1. 3-hexyne adsorbed on amorphous Si3N4 with 4.3 NH2 and 4.3 NH per nm², adsorbed as the whole molecule, 0.86 per square nanometre: r2SCAN+rVV10 (remark: one small patch, and a learned potential made the glass; the surface is metastable, as it has a lower form; at best metastable, as a reacted form is lower in r2SCAN+rVV10) q_ads (Bader, net) 0.00 e, shift in the local vacuum level above the surface upon adsorption -0.07 eV
2. CH3NC(CH3)(O)NCH3 adsorbed on Ru(10-15): rev-vdW-DF2 total net Bader charge summed over the adsorbate atoms -1.12 e, work function change upon adsorption at one adsorbate per 1.35 nm² -0.51 eV, highest-frequency harmonic mode of the adsorbate 3073 1/cm
3. atomic H on acac-precovered Ir(111) (3.1 acac/nm²), 1.61 nm² cell, acac: acetylacetonate: rev-vdW-DF2 (remark: the layer rearranges into a lower form than its reference; the search may have missed a lower arrangement of the layer) total net Bader charge summed over the adsorbate atoms -0.08 e, ΔΦ (after minus before adsorption) 0.01 eV, highest-frequency harmonic mode of the adsorbate 2144 1/cm
4. BuPO3H2 adsorbed on bare Mo(110), adsorbed as the whole molecule, 0.65 per square nanometre: r2SCAN+rVV10 q_ads (Bader, net) -0.16 e, change in surface work function due to the adsorbate -0.83 eV
5. Si-terminated tetragonal MoSi2(112) with adsorbed cyclo[CH(SiH2)CHCHCHCH]: rev-vdW-DF2 (remark: the surface itself rearranges; some starts fell apart, so it may be short-lived) total net Bader charge summed over the adsorbate atoms -2.30 e, work function change upon adsorption at one adsorbate per 1.24 nm² -0.33 eV, highest-frequency harmonic mode of the adsorbate 2969 1/cm
6. EtOH adsorbed on bare Si(100), with buckled dimers (p(2×2)), adsorbed as the whole molecule, 0.85 per square nanometre: r2SCAN+rVV10 q_ads (Bader, net) -0.05 e, shift in the local vacuum level above the surface upon adsorption -0.91 eV
7. Ti(cyclo[CCHCHCHCH])(N(CH3)2)3 adsorbed on Si-terminated C49-TiSi2(021) (axes a < c < b): rev-vdW-DF2 total net Bader charge summed over the adsorbate atoms -1.21 e, work function change upon adsorption at one adsorbate per 1.9 nm² -1.39 eV, highest-frequency harmonic mode of the adsorbate 3143 1/cm
8. TaBr adsorbed on the Al-terminated Al3Ta(110) surface: rev-vdW-DF2 total net Bader charge summed over the adsorbate atoms -0.93 e, work function change upon adsorption at one adsorbate per 1.4 nm² 0.43 eV, highest-frequency harmonic mode of the adsorbate 258 1/cm
9. SiI2OC(CH3)(CHC(CH3)(O)) adsorption on Ni/Si-terminated NiSi(111): rev-vdW-DF2 (remark: some starts fell apart, so it may be short-lived) total net Bader charge summed over the adsorbate atoms -1.57 e, work function change upon adsorption at one adsorbate per 1.54 nm² -0.13 eV, highest-frequency harmonic mode of the adsorbate 3062 1/cm
10. HNMe2 adsorbed on fluorinated monoclinic HfO2(-111), with 18.3 F per nm², adsorbed as the whole molecule, 0.76 per square nanometre: r2SCAN+rVV10 (remark: the surface is metastable, as it has a lower form; a bond of the surface opens) q_ads (Bader, net) 0.16 e, shift in the local vacuum level above the surface upon adsorption -0.64 eV
11. Co(CO)4 on Si-terminated CoSi2(111) with 3.6 preadsorbed CO per nm², in-plane cell area 1.12 nm²: rev-vdW-DF2 total net Bader charge summed over the adsorbate atoms -0.82 e, ΔΦ (after minus before adsorption) -0.13 eV, highest-frequency harmonic mode of the adsorbate 2055 1/cm
12. adsorbed CNCNC on Ni(111): rev-vdW-DF2 total net Bader charge summed over the adsorbate atoms -1.15 e, work function change upon adsorption at one adsorbate per 0.85 nm² 0.35 eV, highest-frequency harmonic mode of the adsorbate 1268 1/cm
13. CH3CH2CH2CH2 adsorbed on Si-terminated tetragonal WSi2(112): rev-vdW-DF2 total net Bader charge summed over the adsorbate atoms -0.63 e, work function change upon adsorption at one adsorbate per 1.24 nm² -0.24 eV, highest-frequency harmonic mode of the adsorbate 3000 1/cm
14. SiMe4 adsorbed on amorphous SiO2 with 4.1 Si-CH3 per nm², adsorbed as the whole molecule, 0.69 per square nanometre: r2SCAN+rVV10 (remark: one small patch, and a learned potential made the glass) q_ads (Bader, net) 0.01 e, shift in the local vacuum level above the surface upon adsorption 0.07 eV
15. Al(C2H5)3Cl adsorbed on the Al-terminated RuAl(100) surface: rev-vdW-DF2 (remark: a pose with a barely broken bond is lower; some starts fell apart, so it may be short-lived) total net Bader charge summed over the adsorbate atoms -0.99 e, work function change upon adsorption at one adsorbate per 1.07 nm² 0.62 eV, highest-frequency harmonic mode of the adsorbate 2995 1/cm
16. O2 adsorbed on Rh(111) precovered with 1.9 (EtCp) per nm², 1.57 nm² cell: rev-vdW-DF2 total net Bader charge summed over the adsorbate atoms -0.85 e, ΔΦ (after minus before adsorption) 0.15 eV, highest-frequency harmonic mode of the adsorbate 647 1/cm
17. CCHCHCHCHC adsorbed on the Si-terminated Mo5Si3(110) surface: rev-vdW-DF2 total net Bader charge summed over the adsorbate atoms -3.28 e, work function change upon adsorption at one adsorbate per 1.01 nm² -0.25 eV, highest-frequency harmonic mode of the adsorbate 3066 1/cm
18. SiCl4 adsorbed on fluorinated bixbyite Y2O3(111), with 9.3 F per nm², coverage 0.52 per nm², intact: r2SCAN+rVV10 (remark: partly dissociated, with a bond stretched by over 18%; one of several forms of this termination) q_ads (Bader, net) 0.01 e, shift in the local vacuum level above the surface upon adsorption 0.67 eV
19. W(NtBu)2(NMe2)2 adsorbed on bare Cu(111), adsorbed as the whole molecule, 0.67 per square nanometre: r2SCAN+rVV10 q_ads (Bader, net) -0.07 e, change in surface work function due to the adsorbate -1.63 eV
20. Ti(C5Me5)(OMe)3 adsorbed on hydroxylated α-Al2O3(0001), with 15.3 bridging OH per nm², coverage 0.73 per nm², intact: r2SCAN+rVV10 q_ads (Bader, net) 0.01 e, shift in the local vacuum level above the surface upon adsorption -0.23 eV
21. HF adsorbed on the bare (110) facet of W, adsorbed as the whole molecule, 0.88 per square nanometre: r2SCAN+rVV10 (remark: at best metastable, as a reacted form is lower in r2SCAN+rVV10) q_ads (Bader, net) -0.09 e, change in surface work function due to the adsorbate -0.08 eV
22. MoO2Cl2 adsorbed on Si0.5Ge0.5(100)-(2×1), with one Cl on each dimer atom, coverage 0.82 per nm², intact: r2SCAN+rVV10 (remark: one random arrangement of the alloy; at best metastable, as a reacted form is lower in r2SCAN+rVV10) q_ads (Bader, net) -0.03 e, shift in the local vacuum level above the surface upon adsorption -0.11 eV
23. atomic O adsorbed on bare GaSb(110), coverage 0.63 per nm²: r2SCAN+rVV10 q_ads (Bader, net) -1.24 e, shift in the local vacuum level above the surface upon adsorption 0.04 eV, unsigned net spin moment of the adsorbate by Hirshfeld population analysis 0.00 μ_B
24. ZrCl4 adsorbate on TiN(111) with a mixed O/O-H termination (2:1) that completely fills the next-layer N sites, adsorbed as the whole molecule, 1.08 per square nanometre: r2SCAN+rVV10 (remark: an idealized termination) q_ads (Bader, net) -0.07 e, change in surface work function due to the adsorbate 2.08 eV